First-principles data

Within PBEsol0+SOC, BeZn4S5 [I-4m2] (on the lattice of BeZn4Se5) is found to have a computed bandgap energy of 3.52 eV.

Within LDA, AgSeF6 [Fm-3m] is found to have a ΔHf of -1.53 eV atom⁻¹.